When the band of the in-plane vibration of H bonded to three Ru (the lower in wavenumber of 2 such; 2 modes per cell) at the reacting site after the step SiH2* → SiH* + H* (earlier: SiH4 dissociates at its bond to H, then the fragment gives H to the face) on clean Ru(0001) (1.0 nm² cell) is calculated with PBEsol (remark: such values missed their lab check in r2SCAN+rVV10; one H had left the Si atom beforehand, which the equation doesn't show; the product may have lower forms), the intensity-weighted mean harmonic frequency is 767 1/cm.